Task: estimate the learned potential, on a structure that it relaxed and DFT didn't result for the (110) facet of CaPd2Au4 [I4/mmm] (slab: large).
Answer: adsorption energy of OH by a learned potential, on a structure that it relaxed and DFT didn't -0.14 eV